Calculated properties

Calculations on Zr5SiN8 (space group R-3m, No. 166) with PET-OMat-S (machine-learned potential) (remark: doubtful: the cell and its end members may not have kept one structure) yield a mixing energy relative to Si3N4 and Zr3N4 in the Fd-3m structure of 172.5 meV atom⁻¹.